Calculated properties

With r2SCAN+rVV10, we obtain for the band of the antisymmetric Mo-O stretch of O bonded to two Hf and Mo (mixed with the skeletal bend at Hf bonded to seven O; skeletal bend at Mo bonded to five O; the higher in wavenumber of 2 such; one mode per cell) at the reacting site after the step O-H* + O-MoO2Cl* → (O)2MoO2* + HCl (earlier: MoO2Cl2 binds at O-H and loses Cl as HCl) on hydroxyl-covered monoclinic HfO2(001) with 7.6 bridged OH groups per nm² (cell area 1.1 nm²) (remark: such values missed their lab check in r2SCAN+rVV10; the product may have lower forms; less sure, as it couples to atoms that were held) a harm. freq. of 650 1/cm and a harmonic band position after H → D exchange of 654 1/cm.
With r2SCAN+rVV10, we obtain for the band of the antisymmetric C-H stretch of CH3 bonded to N (mixed with the symmetric C-H stretch of CH3 bonded to C; the lower in wavenumber of 2 such; one mode per cell) at the reacting site after the step O-H* + (O)2Hf(NEtMe)2* → (O)3Hf(NEtMe)* + HNEtMe (earlier: Hf(NEtMe)4 binds at O-H and loses NEtMe as HNEtMe, then the grafted group loses NEtMe as HNEtMe to another O-H) on amorphous SiO2 with 4.1 OH per nm² (1.5 nm² cell) (remark: such values missed their lab check in r2SCAN+rVV10; one small patch, and a learned potential made the glass; the product may have lower forms) a harm. freq. of 3029 1/cm, a Morse estimate of the anharmonic vibrational wave number of 2895 1/cm and a harmonic band position after H → D exchange of 2242 1/cm.
With r2SCAN+rVV10, we obtain for the band of the C-H stretch of CH3 bonded to N (the 2nd highest in wavenumber of 3 such; one mode per cell) at the reacting site after the step Ti(NMe2)4 → Ti(NMe2)3* + NMe2* on Ru(0001) with hcp-site O at one-quarter-monolayer coverage in a (2×2) arrangement (cell area 1.0 nm²) (remark: such values missed their lab check in r2SCAN+rVV10; the product may have lower forms) a harm. freq. of 2756 1/cm, a Morse estimate of the anharmonic vibrational wave number of 2621 1/cm and a harmonic band position after H → D exchange of 2009 1/cm.
Calculations on the band of the symmetric N-C stretch of CH3 bonded to N (the lower in wavenumber of 2 such; one mode per cell) at the reacting site after the step N-H* + Hf(NMe2)4 → N-Hf(NMe2)3* + HNMe2 on amorphous Si3N4 at surface coverages of 4.3 nm⁻² for NH2 and 4.3 nm⁻² for NH (cell area 1.2 nm²) with rev-vdW-DF2 (remark: such values missed their lab check in r2SCAN+rVV10; one small patch, and a learned potential made the glass; the product may have lower forms) yield a harm. freq. of 870 1/cm.